With r2SCAN+SOC, we obtain for monoclinic Sc₅GeSe₅ (space group C2/m) a volume per atom of 22.1 Å³ per atom.

With r2SCAN+rVV10, we obtain for a neutral vacancy on the Ti sublattice (site 1 of 2) in hexagonal ZnPbTi₄N₂ (space group P-6m2) (32-atom simulation cell) an average nearest-neighbor outward relaxation at the defect site of 0.097 Å and a largest displacement magnitude among host-lattice atoms of 0.098 Å.

With PET-OMAD-S (machine-learned potential), we obtain for tetragonal Sc₂LiAl₂ (space group P4/mbm) a bulk modulus B of 54 GPa.

Calculations on a tetragonal Zr₅Cu₂Al(100) slab (space group I4/mmm) (slab thickness = 10.7 Å) with r2SCAN+D3(BJ)-ATM+SOC yield a workfunction of 3.69 eV.

Calculations on substitutional As on the Si site in orthorhombic Ti₃SiO (space group Cmcm) (1/6 substitution) with vdW-DF3-opt2 yield a density of states within about 0.4 eV of the Fermi energy of 0.537 states/eV per atom.

With DFT-r2SCAN, we obtain for substitutional Bi on the Se site (site 1 of 9) in trigonal ordered Hf₀.₆Zr₀.₄S₀.₂Se₁.₈ (space group P3m1) (1/36 substitution) (remark: doubtful: it includes the strain energy of another functional's geometry) a substitutional energy of 2.83 eV.

Calculations on an orthorhombic Nb₃WMo₂(001) slab (space group Imma) (slab thickness = 20.3 Å) with DFT-r2SCAN yield a mean distance to the closest neighbouring atom of 2.758 Å, a z_max − z_min of the slab's atomic positions of 18.11 Å and a shortest interatomic distance d_min of 2.721 Å.

Calculations on a neutral Co-on-La antisite in LaCoNi (space group P-6m2) (24-atom cell) with DFT-r2SCAN yield a density of states within about 0.4 eV of the Fermi energy of 0.901 states/eV per atom, an electron spin polarization in an energy window around E_F of -44.57 %, a total magnetization of the cell of 14.94 μB and a largest on-site spin moment of 2.061 μB.

With PET-OMAD-S (machine-learned potential), we obtain for a neutral vacancy on the Ag sublattice in trigonal ordered Ba₀.₅Sr₀.₅AgZn (space group P-3m1) (vs. pure elements, 24 atoms/cell) a formation energy E_f of 0.89 eV.

Calculations on substitutional Zr on the Ti site in tetragonal TiV (space group P4/nmm) (1/16 substitution) with DFT-PBEsol yield a substitutional energy of 0.17 eV.

With MS-PBEl, we obtain for Hf substituting for W in WGa4 (space group Im-3m) (1 in 5) a calculated energy gap between occupied and unoccupied states of 0.000 eV.

With DFT-HSE06, we obtain for a neutral Se interstitial in tetragonal Li₂MnSnSe₄ (space group I-4) (vs. pure elements, 32 atoms/cell) (remark: doubtful: it includes the strain energy of another functional's geometry) a formation energy E_f of 1.45 eV.